DFT results

| Crystal | Space group | System | Functional | Remark | Surface energy [J/m2] |
|---|---|---|---|---|---|
| (101) tetragonal Lu1 Pb2 surface | I4/mmm | film 10.9 angstroms in thickness | HSE06 hybrid DFT | doubtful: it includes the strain energy of another functional's geometry | 0.64 |
| (110) tetragonal C4 Hf3 Zr1 surface | P4/mmm | film 6.9 angstroms in thickness | DFT (PBEsol) | - | 1.97 |
| (10-10) trigonal Co1 Rh1 surface | P-3m1 | film 11.3 angstroms in thickness | HSE06 hybrid DFT | doubtful: it includes the strain energy of another functional's geometry | 2.16 |
| (100) tetragonal Al1 Ba1 Ga3 surface | I4mm | film 9.1 angstroms in thickness | r²SCAN+SOC | - | 0.78 |
| (111) cubic Cl6 Pd1 Tl2 surface | Fm-3m | film 11.2 angstroms in thickness | rev-vdW-DF2 | doubtful: it includes the strain energy of another functional's geometry | 0.16 |
| (110) tetragonal As1 Sn3 Te2 surface | I4/mmm | film 12.1 angstroms in thickness | DFT-LDA | - | 0.29 |
| (100) orthorhombic Co1 Sc1 Zr2 surface | Pnma | film 15.4 angstroms in thickness | r2SCAN meta-GGA | - | 1.85 |
| (10-10) rhombohedral Ag3 Ca4 Rh1 surface | R-3m | film 4.4 angstroms in thickness | HSEsol | doubtful: it includes the strain energy of another functional's geometry | 0.72 |
| Y2Ir3Ga | P63/mmc | (10-10) surface, 14.2 Å film | PET-MAD-S 1.6 (machine-learned potential) | - | 2.03 |
| TaNb2VC2 | P3m1 | (11-20) surface, 9.2 Å film | r²SCAN+SOC | doubtful: it includes the strain energy of another functional's geometry | 3.29 |
| (110) cubic F6 Fr2 Rh1 Tl1 surface | Fm-3m | film 9.8 angstroms in thickness | TM | doubtful: it includes the strain energy of another functional's geometry | 0.37 |
| (110) tetragonal Ga3 Rh1 Sc4 surface | P4/mmm | film 7.0 angstroms in thickness | r2SCAN meta-GGA | - | 1.37 |